First-principles data

According to EAM (force field), Fe3Co2Pt intermetallic (space group P-3m1, no. 164) has a stiffness matrix element C44 of 69.07 GPa, a Hill-averaged Poisson ratio of 0.343, a longitudinal acoustic velocity (polycrystalline average) of 5.382 km s⁻¹, a polycrystalline transverse sound velocity of 2.633 km s⁻¹ and a Θ_D (elastic) of 390.4 K.